{"compound": "clean W(110)", "system": "reaction WF6 → WF5* + F* at a full inhibitor layer of butanethiol (bound by BuSH → C4H9S* + ½ H2; 6.1 per nm²), less one molecule per cell,, surface cell area 1.48 nm², p = 10 Pa", "method": "transition-state theory on optB88-vdW//r2SCAN+rVV10", "remark": "not checked against measurements; a lower path may exist; from a constrained structure, not a true saddle; the inhibitors move aside, over an unknown barrier; the product can fall back, so it assumes a further step that takes 1 s; the reference layer relaxed to a lower form; the top may be a constrained point on the way into the layer; with estimated vibrations", "log10(net TOF / s⁻¹) at 250 °C, without competing reactions": 3.9, "log10(net TOF / s⁻¹) at 400 °C, without competing reactions": 3.3, "log10(net TOF / s⁻¹) at 550 °C, without competing reactions": 0.5}
{"compound": "Si0.5Ge0.5(100) with Si-OH and Ge-H on every dimer, zigzagging between the two sides of the row", "system": "bis(ethylcyclopentadienyl)ruthenium adsorbed on a full inhibitor layer of (dimethylamino)trimethylsilane (bound by SiMe3(NMe2) + H* → SiC3H9* + C2H7N; 3.3 per nm²), less one molecule per cell,, surface cell area 1.22 nm², p = 10 Pa", "method": "transition-state theory on HSE06-D3(BJ)//r2SCAN+rVV10", "remark": "not checked against measurements; one random arrangement of the alloy; with estimated vibrations", "log₁₀ of the equilibrium fractional surface coverage of the undissociated molecule at 250 °C, reactions excluded": -5.6}
{"compound": "Mo(110), with half a layer of O in threefold hollows (2×1)", "system": "reaction Ru(EtCp)2 → C14H17Ru* + H* (by C-H scission, on the surface's metal atoms; Ru(EtCp)2 = bis(ethylcyclopentadienyl)ruthenium) at a full inhibitor layer of (dimethylamino)trimethylsilane (bound by SiMe3(NMe2) → SiC3H9* + C2H6N*; 1.1 per nm²), 1.82 nm² cell, gas at 10 Pa", "method": "transition-state theory on optB88-vdW//r2SCAN+rVV10", "remark": "not checked against measurements; an unconfirmed saddle; assumes that the H is carried off; the inhibitors move aside, over an unknown barrier; with estimated vibrations", "log10(net TOF / s⁻¹) at 150 °C, without competing reactions": -4.6, "log10(net TOF / s⁻¹) at 250 °C, without competing reactions": -3.9, "log10(net TOF / s⁻¹) at 350 °C, without competing reactions": -3.4}
{"compound": "amorphous MoO3 with 4.1 OH/nm² (native-oxide model for Mo) after O-H* + MoO2Br2 → O-MoO2Br* + HBr", "system": "reaction MoO2Br* + H2 → MoHO2* + HBr, surface cell area 1.46 nm², p = 10 Pa", "method": "transition-state theory on r2SCAN+rVV10", "remark": "not checked against measurements; one patch of a glass that a learned potential made; the precursor's own reaction is doubtful", "log10 of the rate coefficient for desorption of the gaseous product in s⁻¹ at 250 °C": 12.1, "base-10 logarithm of the reactive sticking coefficient, 250 °C": -14.5}
{"compound": "amorphous SiO2 with 4.1×10¹⁴ OH/cm²", "system": "reaction O-H* + Ru(EtCp)2 → O-Ru(EtCp)* + EtCpH (Ru(EtCp)2 = bis(ethylcyclopentadienyl)ruthenium) at a full inhibitor layer of benzoic acid (bound by PhCOOH + OH* → C7H5O2* + H2O; 3.4 per nm²), less one molecule per cell,, surface cell area 1.45 nm², p = 10 Pa", "method": "transition-state theory on ωB97M-V//r2SCAN+rVV10", "remark": "not checked against measurements; one patch of a glass that a learned potential made; the slab has a lower form; with estimated vibrations", "log10(net TOF / s⁻¹) at 150 °C, without competing reactions": -35.9, "log10(net TOF / s⁻¹) at 250 °C, without competing reactions": -28.6, "log10(net TOF / s⁻¹) at 350 °C, without competing reactions": -24.5}
{"compound": "amorphous HfO2 with 6.7×10¹⁴ OH/cm²", "system": "reaction Hf(NMe2)4 → HfC8H24N4(H)* (in which the surface's O-H bond parts, with what it took from the surface in brackets; Hf(NMe2)4 = tetrakis(dimethylamido)hafnium) at a full inhibitor layer of butyltrihydroxysilane (bound by Si(nBu)(OH)3 + OH* → SiC4H11O3* + H2O; 4.2 per nm²), surface cell area 1.19 nm²", "method": "rev-vdW-DF2//r2SCAN+rVV10", "remark": "not checked against measurements; one patch of a glass that a learned potential made; the reference layer relaxed to a lower form", "energy of the adsorbed products relative to the separated reactants [eV]": -0.71}
{"compound": "β-phase Si3N4 (0001) facet with areal densities [Si-H] = 6.0 nm⁻² and [NH] = 6.0 nm⁻²", "system": "reaction Si-H* + MoCl5 → Si-MoCl4* + HCl, surface cell area 1.50 nm²", "method": "HSE06-D3(BJ)//r2SCAN+rVV10", "remark": "r2SCAN+rVV10 missed its lab check on barriers; an approximate top, which may be no true saddle; includes a rearrangement of the surface; the adsorbed molecule has a nearly broken bond", "activation barrier relative to the adsorbed state [eV]": 2.04}
{"compound": "clean Cu(111)", "system": "reaction Ru(PhEt)(Et-chd) → Ru(PhEt)* + Et-chd* (Ru(PhEt)(Et-chd) = (1-ethyl-1,4-cyclohexadiene)(ethylbenzene)ruthenium) at a full inhibitor layer of acetylacetone (enol) (bound by Hacac → C5H7O2* + ½ H2; 2.7 per nm²), less one molecule per cell,, surface cell area 1.48 nm², p = 10 Pa", "method": "transition-state theory on optB88-vdW//r2SCAN+rVV10", "remark": "not checked against measurements; from a constrained structure, not a true saddle; the inhibitors move aside, over an unknown barrier; the top may be a constrained point on the way into the layer; with estimated vibrations", "log10 of the rate constant from the adsorbed state in s⁻¹ at 250 °C": 3.6}